Calculated properties

[r2SCAN+rVV10] α-cristobalite SiO₂(101) surface with 4.9 single silanol groups per nm², band of the rock of CH3 bonded to C (mixed with the skeletal bend at CH bonded to two C and O; the 5th highest in wavenumber of 5 such; 2 modes per cell) at the reacting site after the step O-H* + Hf(OiPr)4 → O-Hf(OiPr)3* + iPrOH, 1.6 nm² cell (remark: not checked against measurements; the product may have lower forms; less sure, as it couples to atoms that were held): infrared intensity (per cell, field normal to the surface) = 3.8 km/mol
[r2SCAN+rVV10] bare ruthenium (0001) substrate, band of the antisymmetric C-H stretch of CH2 bonded to C and Ru (one mode per cell) at the reacting site after the step Pt(MeCp)Me3 → C9H15Pt* + H* (Pt(MeCp)Me3 dissociates at a C-H bond of the ring's methyl), 1.0 nm² cell (remark: not checked against measurements; the product may have lower forms): infrared intensity (per cell, field normal to the surface) = 0.0 km/mol
[r2SCAN+rVV10] NH₂/NH-terminated β-Si₃N₄(0001) (6.0 NH₂ nm⁻², 6.0 NH nm⁻²), band of the symmetric Si-N stretch of NH bonded to two Si (mixed with the symmetric Si-C stretch of CH3 bonded to Si; rock of CH3 bonded to Si; one mode per cell) at the reacting site after the step N-H* + SiMe2(NMe2)2 → N-SiMe2(NMe2)* + HNMe2, 1.5 nm² cell (remark: not checked against measurements; the product may have lower forms; less sure, as it couples to atoms that were held): infrared intensity (per cell, field normal to the surface) = 2.0 km/mol
[DFT-PBEsol] clean (2 × 1) Si(001) surface, band of the scissor of PH2 bonded to Ge (one mode per cell) at the reacting site after the step PH3(g) → PH2* + H* (at the two atoms of one dimer (bare Ge and bare Ge)), 2.4 nm² cell (remark: not checked against measurements; the product may have lower forms): infrared intensity (per cell, field normal to the surface) = 0.6 km/mol
[DFT-PBEsol] a-InGaZnO₄ (6.9 OH/nm²), band of the Ga-F stretch of F bonded to Ga and W (mixed with the Zn-O stretch of OH bonded to two Zn; one mode per cell) at the reacting site after the step O-H* + WF6 → O-WF5* + HF, 1.2 nm² cell (remark: not checked against measurements; one small patch, and a learned potential made the glass; the product may have lower forms; less sure, as it couples to atoms that were held): infrared intensity (per cell, field normal to the surface) = 4.1 km/mol